Calculated properties

Within r²SCAN+rVV10, RhKH2F8 in P-1 is found to have a mean Bader charge (K) of 0.92 e, a mean Bader charge (Rh) of 2.29 e, a mean Bader charge (H) of 0.75 e and a mean Bader charge (F) of -0.59 e. Within r²SCAN+rVV10, Li3VO4·8H2O in Pc is found to have a mean Bader charge (Li) of 0.90 e, a mean Bader charge (V) of 2.26 e, a mean Bader charge (O) of -1.26 e and a mean Bader charge (H) of 0.64 e. Within r²SCAN+rVV10, Cs2ScInTe4 in Fddd is found to have a mean Bader charge (Cs) of 0.80 e, a mean Bader charge (Sc) of 1.62 e, a mean Bader charge (In) of 0.74 e and a mean Bader charge (Te) of -0.99 e. Within r²SCAN, ScRhIr6 in Fm-3m is found to have a mean Bader charge (Sc) of 1.63 e, a mean Bader charge (Rh) of 0.15 e and a mean Bader charge (Ir) of -0.30 e. CuZn2As2O8 in P-1 was studied in r²SCAN, where its mean Bader charge (Cu) equals 1.25 e, its mean Bader charge (Zn) equals 1.42 e, its mean Bader charge (As) equals 2.83 e and its mean Bader charge (O) equals -1.22 e. Sr2Au4Al3Ge in P-4m2 was studied in r²SCAN, where its mean Bader charge (Sr) equals 1.42 e, its mean Bader charge (Au) equals -1.88 e, its mean Bader charge (Al) equals 1.56 e and its mean Bader charge (Ge) equals 0.00 e. Zn2Pd2Ba in I4/mmm was studied in r²SCAN, where its mean Bader charge (Ba) equals 1.28 e, its mean Bader charge (Pd) equals -0.66 e and its mean Bader charge (Zn) equals 0.02 e. Mn2FeSbO6 in P21/c was studied in r²SCAN+U, where its mean Bader charge (Mn) equals 1.54 e, its mean Bader charge (Fe) equals 1.96 e, its mean Bader charge (Sb) equals 3.04 e and its mean Bader charge (O) equals -1.35 e.